Simulation summary

formula & symmetry & case & functional & surface energy [J/m2] \\
\hline
GeSbTi & No. 129 & (112) surface & DFT-r2SCAN & 1.17 \\